First-principles data

With r²SCAN+rVV10, we obtain for inverse trirutile Cr2WO6 (P42/mnm) a B0 of 239 GPa. Calculations on Sc2MgMn3P3 (Amm2) with DFT-r2SCAN yield a largest atom-resolved magnetic moment of 3.41 Bohr magnetons, a magnetic polarization J of 0.81 T, a spin polarization ratio at the Fermi energy (absolute value) of 52 % and an energy advantage of parallel spin alignment over the best alternative arrangement of 9 meV per magnetic atom. With DFT-r2SCAN, we obtain for Ac4Cu3TeO12 (P-1) a net magnetization of 0.05 μ_B/atom. With r²SCAN+U fit to orders, we obtain for Fe2OF4 (I4/mmm) a spin-wave bandwidth from exchange constants fitted to magnetic orderings of 114 meV, a Weiss constant from a fit to ordered spin states of -1209 K and a spin-wave speed c from a spin model fitted to the energies of magnetic orderings of 40.1 km/s.